NaAg3Ti2Se6 (P1, triclinic) / r2SCAN+rVV10 / rigidity modulus: 16 GPa / E: 44 GPa
dialuminium titanium pentaoxide (C2/c, monoclinic) / r2SCAN meta-GGA / rigidity modulus: 129 GPa / E: 326 GPa; vs expt.: Al2TiO5 (Cmcm): Young's modulus = 18 GPa (300 to 1260 K, mean over range, likely microcracked ceramic)
antiferroelectric lead(II) zirconate / r2SCAN meta-GGA / rigidity modulus: 69 GPa / E: 176 GPa
Mg2PdAgGeSb (I2_12_12_1, orthorhombic) / r2SCAN+rVV10 / rigidity modulus: 28 GPa / E: 76 GPa